Computed values

1. orthorhombic Ni3Pd5 [Cmmm]: DFT (r2SCAN) net spin moment 0.55 μB per atom
2. cubic Fr2YbAgBr6 [Fm-3m]: r2SCAN+rVV10 net spin moment 0.00 μB per atom
3. orthorhombic V3O5F [Pmn21]: r2SCAN+U net spin moment 0.44 μB per atom
4. orthorhombic Mn2Ni3Pd3 [Pmmm]: DFT (r2SCAN) net spin moment 1.36 μB per atom
5. triclinic Ni5Pt7 [P-1]: DFT (r2SCAN) net spin moment 0.59 μB per atom
6. monoclinic Ba8BiP4 [C2/m]: r2SCAN+rVV10 net spin moment 0.07 μB per atom
7. CsBaTiF6 [Imma]: r2SCAN+U net spin moment 0.11 μB per atom
8. monoclinic PdAu2F8 [C2/m]: r2SCAN+rVV10 net spin moment 0.00 μB per atom